Computed values

Zr8Ga4B3C (R-3m) was studied in r²SCAN, where its volumetric mass density equals 6.239 g/cm³, its mean nearest-neighbour (NN) spacing equals 2.497 Å, its cell length a equals 6.839 Å, its unit-cell edge length c equals 20.76 Å, its mean interatomic distance between carbon and its 6 nearest neighbouring atoms equals 2.347 Å and its mean interatomic distance between boron and its 6 nearest neighbouring atoms equals 2.385 Å.

Within GGA-PBEsol, Li3SbS4 (Pmn21) is found to have a volumetric mass density of 2.614 g/cm³, a mean nearest-neighbour (NN) spacing of 2.369 Å, a cell length a of 7.928 Å, a b of 6.816 Å, a unit-cell edge length c of 6.368 Å and a mean interatomic distance between lithium and its 4 nearest neighbouring atoms of 2.429 Å.

Mn2Fe7Co (P1) was studied in GGA-PBEsol, where its volumetric mass density equals 8.615 g/cm³, its mean nearest-neighbour (NN) spacing equals 2.395 Å, its cell length a equals 4.617 Å, its b equals 4.618 Å, its unit-cell edge length c equals 6.087 Å and its mean interatomic distance between iron and its 8 nearest neighbouring atoms equals 2.411 Å.

Within HSE06+D3, Al2Se5 (Cc) is found to have a volumetric mass density of 4.114 g/cm³, a mean nearest-neighbour (NN) spacing of 2.376 Å, a cell length a of 3.848 Å, a b of 14.80 Å, a unit-cell edge length c of 12.75 Å and a ∠(a, c) of the conventional cell of 93.66 deg.

Within r²SCAN, Ni6InPdSn3Sb (Pmm2) is found to have a volumetric mass density of 8.800 g/cm³, a mean nearest-neighbour (NN) spacing of 2.563 Å, a cell length a of 4.351 Å, a b of 5.133 Å, a unit-cell edge length c of 8.883 Å and a mean interatomic distance between indium and its 6 nearest neighbouring atoms of 2.641 Å.

Co3NiB4 (Pm) was studied in r²SCAN, where its volumetric mass density equals 7.561 g/cm³, its mean nearest-neighbour (NN) spacing equals 1.941 Å, its cell length a equals 3.868 Å, its b equals 2.990 Å, its unit-cell edge length c equals 5.293 Å and its ∠(a, c) of the conventional cell equals 90.56 deg.

Within r²SCAN, Ba2Bi5As (Cm) is found to have a volumetric mass density of 7.842 g/cm³, a mean nearest-neighbour (NN) spacing of 3.030 Å, a cell length a of 11.21 Å, a b of 8.671 Å, a unit-cell edge length c of 6.636 Å and a ∠(a, c) of the conventional cell of 113.7 deg.

CuAgGaAlTe4 (C2) was studied in HSE, where its volumetric mass density equals 5.539 g/cm³, its mean nearest-neighbour (NN) spacing equals 2.632 Å, its mean interatomic distance between copper and its 4 nearest neighbouring atoms equals 2.595 Å and its mean interatomic distance between silver and its 4 nearest neighbouring atoms equals 2.760 Å.

Within r²SCAN, Hf4Zr3ScAl12 (P1) is found to have a volumetric mass density of 6.155 g/cm³, a mean nearest-neighbour (NN) spacing of 2.721 Å, a cell length a of 5.529 Å, a b of 7.455 Å, a unit-cell edge length c of 9.552 Å and a mean interatomic distance between zirconium and its 13 nearest neighbouring atoms of 3.090 Å.

Within r²SCAN, TiCu3Ag5 (Imm2) is found to have a volumetric mass density of 9.306 g/cm³, a mean nearest-neighbour (NN) spacing of 2.678 Å, a cell length a of 4.017 Å, a b of 8.301 Å, a unit-cell edge length c of 8.325 Å and a mean interatomic distance between copper and its 12 nearest neighbouring atoms of 2.765 Å.

ordered Ta0.5Nb0.5Se0.25S2.75 (Pm) was studied in r2SCAN+D3(BJ), where its volumetric mass density equals 5.398 g/cm³, its mean nearest-neighbour (NN) spacing equals 2.472 Å, its cell length a equals 9.465 Å, its b equals 3.393 Å, its unit-cell edge length c equals 9.798 Å and its ∠(a, c) of the conventional cell equals 106.8 deg.

Cd4O2SeS (I-4) was studied in r²SCAN, where its volumetric mass density equals 5.832 g/cm³, its mean nearest-neighbour (NN) spacing equals 2.313 Å, its cell length a equals 5.561 Å, its unit-cell edge length c equals 10.91 Å, its mean interatomic distance between sulfur and its 4 nearest neighbouring atoms equals 2.559 Å and its mean interatomic distance between selenium and its 4 nearest neighbouring atoms equals 2.638 Å.

Sc4Cu5Ag (Amm2) was studied in r²SCAN, where its volumetric mass density equals 6.156 g/cm³, its mean nearest-neighbour (NN) spacing equals 2.735 Å, its cell length a equals 4.657 Å, its b equals 4.658 Å, its unit-cell edge length c equals 15.06 Å and its mean interatomic distance between silver and its 14 nearest neighbouring atoms equals 2.933 Å.

In experiments on La2S3 (phase not stated), the density is 4.911 g/cm³. Within HSE, La2S3 (Fddd) is found to have a volumetric mass density of 3.925 g/cm³, a mean nearest-neighbour (NN) spacing of 2.857 Å, a cell length a of 8.546 Å, a b of 11.81 Å, a unit-cell edge length c of 25.09 Å and a mean interatomic distance between sulfur and its 4 nearest neighbouring atoms of 2.900 Å.

Within r²SCAN, CsTlK2S2 (Pmn21) is found to have a volumetric mass density of 4.061 g/cm³, a mean nearest-neighbour (NN) spacing of 3.045 Å, a cell length a of 5.166 Å, a b of 7.609 Å, a unit-cell edge length c of 9.979 Å and a mean interatomic distance between cesium and its 13 nearest neighbouring atoms of 3.759 Å.

Sc2Zr2Ti3MnP4 (Cmm2) was studied in r²SCAN, where its volumetric mass density equals 5.034 g/cm³, its mean nearest-neighbour (NN) spacing equals 2.629 Å, its cell length a equals 7.416 Å, its b equals 7.431 Å, its unit-cell edge length c equals 14.24 Å and its mean interatomic distance between zirconium and its 5 nearest neighbouring atoms equals 2.675 Å.

InYZn (P-62m) was studied in r²SCAN, where its volumetric mass density equals 6.714 g/cm³, its mean nearest-neighbour (NN) spacing equals 2.852 Å, its cell length a equals 7.247 Å, its unit-cell edge length c equals 4.390 Å and its mean interatomic distance between indium and its 12 nearest neighbouring atoms equals 3.151 Å.

Within GGA-PBEsol, Mn2Cr6Co (Immm) is found to have a volumetric mass density of 8.103 g/cm³, a mean nearest-neighbour (NN) spacing of 2.398 Å, a cell length a of 2.802 Å, a b of 8.350 Å, a unit-cell edge length c of 8.422 Å and a mean interatomic distance between manganese and its 12 nearest neighbouring atoms of 2.547 Å.

Sc8P2As2BiSb3 (C2/m) was studied in r²SCAN, where its volumetric mass density equals 5.235 g/cm³, its mean nearest-neighbour (NN) spacing equals 2.768 Å, its cell length a equals 11.33 Å, its b equals 11.32 Å, its unit-cell edge length c equals 7.957 Å and its ∠(a, c) of the conventional cell equals 134.6 deg.

ordered Mg0.2Zn0.1Hg0.7S0.6Se0.4 (C2) was studied in HSE, where its volumetric mass density equals 6.461 g/cm³, its mean nearest-neighbour (NN) spacing equals 2.520 Å, its cell length a equals 5.934 Å, its b equals 29.59 Å, its unit-cell edge length c equals 5.933 Å and its ∠(a, c) of the conventional cell equals 90.00 deg.

Within r²SCAN, Sc6AsP2Sb2Bi (C2/m) is found to have a volumetric mass density of 5.279 g/cm³, a mean nearest-neighbour (NN) spacing of 2.748 Å, a cell length a of 17.53 Å, a b of 3.957 Å, a unit-cell edge length c of 8.066 Å and a ∠(a, c) of the conventional cell of 105.0 deg.

Within HSE, ordered Rb2.5K1.5ThSe4 (P1) is found to have a volumetric mass density of 3.816 g/cm³, a mean nearest-neighbour (NN) spacing of 3.081 Å, a cell length a of 8.369 Å, a b of 9.126 Å, a unit-cell edge length c of 10.18 Å and a mean interatomic distance between potassium and its 4 nearest neighbouring atoms of 3.267 Å.

Cu4Hg2Sn2SeSTe6 (Cm) was studied in r²SCAN, where its volumetric mass density equals 6.477 g/cm³, its mean nearest-neighbour (NN) spacing equals 2.511 Å, its cell length a equals 12.07 Å, its b equals 8.673 Å, its unit-cell edge length c equals 8.665 Å and its ∠(a, c) of the conventional cell equals 90.50 deg.

Within HSE, SrSnSeS (Cm) is found to have a volumetric mass density of 4.642 g/cm³, a mean nearest-neighbour (NN) spacing of 2.781 Å, a cell length a of 13.64 Å, a b of 6.067 Å, a unit-cell edge length c of 6.119 Å and a ∠(a, c) of the conventional cell of 116.2 deg.